Calculated properties

CoNiAu₂Sn₈ (Pmmm) by r2SCAN -> theoretical band gap 0.00 eV
Y5LiIn4 (P4/mmm), at 1 GPa by r2SCAN -> theoretical band gap 0.00 eV
WTeO₆ (P-3) by HSE06 -> theoretical band gap 2.98 eV
Mg₅PbSSe₅ (R3), at the lattice parameters of Mg₅HgSSe₅ by B3LYP -> theoretical band gap 2.77 eV